* Al1 Ga2 In1 O6 (R3): r2SCAN+rVV10 m$_{e}$* 0.27 m_e
* Ca2ZrHfO6 (R3m): PBEsol m$_{e}$* 0.46 m_e